crystal & case & theory & remark & energy difference from the polar Pca2_1 film, E − E_film(Pca2_1) [meV per formula unit] \\
\hline
monoclinic (P21/c) HfO2 & clamped to the polar phase's (001) plane at +1% biaxial strain, in its own lowest orientation & RPA@r²SCAN on r²SCAN+rVV10 geometries & not checked against measurements & -42.7 \\
tetragonal (P42/nmc) ZrO2 with Ba on 3.12% of the cation sites and compensating vacancies on 1.56% of the O sites & clamped to the polar phase's (111) plane at -2% biaxial strain, in its own lowest orientation, one quasi-random Zr31BaO63 cell & r²SCAN+rVV10 & this method missed its lab check; the tetragonal cell is distorted, and is tetragonal only on average & -1.6 \\
Ce-doped antipolar orthorhombic Pbca Hf0.5Zr0.5O2 with 6.25% of the cation sites occupied by Ce & clamped to the polar phase's (111) plane at -1% biaxial strain, in its own lowest orientation, one quasi-random Hf15Zr15Ce2O64 cell & r²SCAN+rVV10 & not checked against measurements & -13.3 \\
Ti-doped antipolar orthorhombic Pbca ZrO2 with 6.25% of the cation sites occupied by Ti & clamped to the polar phase's (001) plane at +1% biaxial strain, in its own lowest orientation, one quasi-random Zr30Ti2O64 cell & GGA-PBEsol & not checked against measurements & -7.8 \\
Si-alloyed polar Pca2₁ HfO2 with Si on 6.25% of cation sites & clamped to the polar phase's (001) plane at -2% biaxial strain, in its own lowest orientation, one quasi-random Hf30Si2O64 cell & GGA-PBEsol & not checked against measurements & 0.0 \\
vacancy-compensated La-doped Pca2₁ Hf0.5Zr0.5O2, La on 6.25% of cation sites and vacancies on 1.56% of O sites & clamped to the polar phase's (001) plane at +1% biaxial strain, in its own lowest orientation, one quasi-random Hf15Zr15La2O63 cell & DFT-LDA & not checked against measurements & -5.2 \\
t-HfO2:Ca (P42/nmc) with 3.12% Ca on the cation sublattice and 1.56% charge-compensating V_O on the O sublattice & clamped to the polar phase's (001) plane at -3% biaxial strain, in its own lowest orientation, one quasi-random Hf31CaO63 cell & HSE06 on r²SCAN+rVV10 geometries & the same calculation in r2SCAN+rVV10 missed its lab check & 19.0 \\
non-polar orthorhombic (Pbcn) Hf0.5Zr0.5O2 with Ti on 6.25% of the cation sites & clamped to the polar phase's (001) plane at -2% biaxial strain, in its own lowest orientation, one quasi-random Hf15Zr15Ti2O64 cell & r²SCAN+rVV10 & not checked against measurements & 27.4 \\
non-polar Pbcn phase of HfO2 with 6.25% of the cations replaced by Ce & clamped to the polar phase's (111) plane at +2% biaxial strain, in its own lowest orientation, one quasi-random Hf30Ce2O64 cell & HSE06 on r²SCAN+rVV10 geometries & not checked against measurements & 6.3 \\
antipolar orthorhombic (Pbca) HfO2 with uncompensated vacancies on 1.56% of the O sites & clamped to the polar phase's (111) plane at 0% biaxial strain, in its own lowest orientation, Hf32O63 cell & DFT-LDA & not checked against measurements & -18.8 \\
Sc-doped m-ZrO2 (P21/c), 6.25 cat% Sc, with 1.56% compensating O vacancies & clamped to the polar phase's (111) plane at +2% biaxial strain, in its own lowest orientation, one quasi-random Zr30Sc2O63 cell & r²SCAN & not checked against measurements & -9.6 \\
antipolar orthorhombic (Pbca) ZrO2 with Ge on 6.25% of the cation sites & clamped to the polar phase's (111) plane at 0% biaxial strain, in its own lowest orientation, one quasi-random Zr30Ge2O64 cell & HSE06 on r²SCAN+rVV10 geometries & not checked against measurements & 32.0 \\
m-Hf0.5Zr0.5O2 (space group P21/c) with uncompensated oxygen vacancies at 1.56% of oxygen sites & clamped to the polar phase's (001) plane at -2% biaxial strain, in its own lowest orientation, one quasi-random Hf16Zr16O63 cell & HSE06 on r²SCAN+rVV10 geometries & not checked against measurements & -46.4 \\
antipolar orthorhombic (Pbca) Hf0.5Zr0.5O2 & clamped to the polar phase's (111) plane at -1% biaxial strain, in its own lowest orientation, one quasi-random Hf16Zr16O64 cell & r²SCAN+rVV10 & not checked against measurements & -19.9 \\
t-Hf0.5Zr0.5O2:Y (P42/nmc) with 6.25% Y on the cation sublattice and 1.56% charge-compensating V_O on the O sublattice & clamped to the polar phase's (001) plane at 0% biaxial strain, in its own lowest orientation, one quasi-random Hf15Zr15Y2O63 cell & r²SCAN & the same calculation in r2SCAN+rVV10 missed its lab check; the tetragonal cell is distorted, and is tetragonal only on average & 29.3 \\
monoclinic (P21/c) ZrO2 & clamped to the polar phase's (111) plane at +3% biaxial strain, in its own lowest orientation & r²SCAN & not checked against measurements & -49.0 \\
t-HfO2:Ba (P42/nmc) with 3.12% Ba on the cation sublattice and 1.56% charge-compensating V_O on the O sublattice & clamped to the polar phase's (001) plane at -1% biaxial strain, in its own lowest orientation, one quasi-random Hf31BaO63 cell & r²SCAN & the same calculation in r2SCAN+rVV10 missed its lab check; the tetragonal cell is distorted, and is tetragonal only on average & 71.7 \\
tetragonal polymorph of Hf0.5Zr0.5O2 (P42/nmc) with germanium replacing 6.25% of the host cations & clamped to the polar phase's (001) plane at -2% biaxial strain, in its own lowest orientation, one quasi-random Hf15Zr15Ge2O64 cell & r²SCAN & the same calculation in r2SCAN+rVV10 missed its lab check & 6.1 \\
aluminum-doped o-HfO2 (Pbcn), dopant content 6.25% of cation sites, compensating oxygen-vacancy content 1.56% of oxygen sites & clamped to the polar phase's (001) plane at 0% biaxial strain, in its own lowest orientation, one quasi-random Hf30Al2O63 cell & r²SCAN+rVV10 & not checked against measurements & 72.1 \\
HfO2:Ti (6.25 cat%) in the monoclinic P21/c phase & clamped to the polar phase's (111) plane at 0% biaxial strain, in its own lowest orientation, one quasi-random Hf30Ti2O64 cell & r²SCAN & not checked against measurements; the monoclinic phase is strongly distorted & 7.1 \\
antipolar orthorhombic (Pbca) ZrO2 with Y on 6.25% of the cation sites and compensating vacancies on 1.56% of the O sites & clamped to the polar phase's (111) plane at -2% biaxial strain, in its own lowest orientation, one quasi-random Zr30Y2O63 cell & HSE06 on r²SCAN+rVV10 geometries & not checked against measurements & -3.6 \\
Ca-doped m-ZrO2 (P21/c), 3.12 cat% Ca, with 1.56% compensating O vacancies & clamped to the polar phase's (001) plane at +2% biaxial strain, in its own lowest orientation, one quasi-random Zr31CaO63 cell & HSE06 on r²SCAN+rVV10 geometries & not checked against measurements & -93.0 \\
non-polar orthorhombic (Pbcn) HfO2 with Sr on 3.12% of the cation sites and compensating vacancies on 1.56% of the O sites & clamped to the polar phase's (001) plane at -2% biaxial strain, in its own lowest orientation, one quasi-random Hf31SrO63 cell & GGA-PBEsol & not checked against measurements & 43.8 \\
O-deficient antipolar orthorhombic (Pbca) HfO2 with 3.12% of the O sites vacant, uncompensated & clamped to the polar phase's (111) plane at -2% biaxial strain, in its own lowest orientation, Hf32O62 cell & DFT-LDA & not checked against measurements & -26.4 \\
tetragonal (P42/nmc) ZrO2 with Ce on 6.25% of the cation sites & clamped to the polar phase's (111) plane at +2% biaxial strain, in its own lowest orientation, one quasi-random Zr30Ce2O64 cell & r²SCAN & the same calculation in r2SCAN+rVV10 missed its lab check; the tetragonal cell is distorted, and is tetragonal only on average & 9.9 \\
vacancy-compensated Ca-doped Pca2₁ Hf0.5Zr0.5O2, Ca on 3.12% of cation sites and vacancies on 1.56% of O sites & clamped to the polar phase's (001) plane at +1% biaxial strain, in its own lowest orientation, one quasi-random Zr16Hf15CaO63 cell & r²SCAN+rVV10 & not checked against measurements & -5.7 \\
vacancy-compensated Gd-doped Pca2₁ Hf0.5Zr0.5O2, Gd on 6.25% of cation sites and vacancies on 1.56% of O sites & clamped to the polar phase's (001) plane at -2% biaxial strain, in its own lowest orientation, one quasi-random Hf15Zr15Gd2O63 cell & r²SCAN & not checked against measurements & -22.9 \\
tetragonal polymorph of Hf0.5Zr0.5O2 (P42/nmc) with silicon replacing 6.25% of the host cations & clamped to the polar phase's (111) plane at -2% biaxial strain, in its own lowest orientation, one quasi-random Hf15Zr15Si2O64 cell & GGA-PBEsol & the same calculation in r2SCAN+rVV10 missed its lab check; the tetragonal cell is distorted, and is tetragonal only on average & -55.4 \\
t-ZrO2:Gd (P42/nmc) with 6.25% Gd on the cation sublattice and 1.56% charge-compensating V_O on the O sublattice & clamped to the polar phase's (111) plane at +1% biaxial strain, in its own lowest orientation, one quasi-random Zr30Gd2O63 cell & DFT-LDA & the same calculation in r2SCAN+rVV10 missed its lab check & -17.5 \\
vacancy-compensated Mg-doped Pca2₁ Hf0.5Zr0.5O2, Mg on 3.12% of cation sites and vacancies on 1.56% of O sites & clamped to the polar phase's (001) plane at -3% biaxial strain, in its own lowest orientation, one quasi-random Zr16Hf15MgO63 cell & r²SCAN & not checked against measurements & -59.4 \\
vacancy-compensated Sc-doped Pca2₁ Hf0.5Zr0.5O2, Sc on 6.25% of cation sites and vacancies on 1.56% of O sites & clamped to the polar phase's (001) plane at +3% biaxial strain, in its own lowest orientation, one quasi-random Hf15Zr15Sc2O63 cell & HSE06 on r²SCAN+rVV10 geometries & not checked against measurements & -23.6 \\